First-principles data

NbW5Mo2 (No. 139), neutral W vacancy (next to 8 W), 32 atoms per supercell
functional: DFT-r2SCAN
density of states within about 0.4 eV of the Fermi level: 0.495 states/eV per atom

CaYAgAl (No. 216), (1 1 0) surface, 7.7 Å thick film
functional: DFT-PBEsol
surface energy: 0.97 J/m²

MnCo3Ni4Al8 (I4/mmm)
functional: MACE-MPA-0 (machine-learned potential)
shear modulus (Hill average): 84.81 GPa
Young's modulus (Hill average): 217.0 GPa
highest zone-centre vibration of the computed cell: 349.2 cm⁻¹
energy of mixing from MnNiAl2 and CoNiAl2 in the P4/mmm structure: 11.28 meV/atom
Poisson's ratio (Hill average): 0.279
longitudinal speed of sound in a polycrystal: 6.835 km/s

In7P2Sb5 (P1)
functional: TM
calculated gap between filled and empty levels: 0.000 eV

HgZn2SSe2 (No. 6), substitutional Ga impurity at the Zn site (site 2 of 4), sublattice concentration 1/8
functional: DFT-HSE06
remark: doubtful: it includes the strain energy of another functional's geometry
substitution energy: 1.40 eV

LaRh2GaGe (No. 107), substitutional In impurity at the Ga site, sublattice concentration 1/5
functional: r2SCAN+SOC
remark: doubtful: it includes the strain energy of another functional's geometry
substitution energy: 0.88 eV

Ta2VRh (No. 131), substitutional W impurity at the Ta site, sublattice concentration 1/16
functional: DFT-r2SCAN
density of states within about 0.4 eV of the Fermi level: 0.848 states/eV per atom

CdZnSnSe4 (I-4), neutral Sn vacancy, 35-atom cell
functional: DFT-r2SCAN
mean outward shift of the defect site's first shell of neighbours: -0.538 Å
largest shift of a host atom: 2.004 Å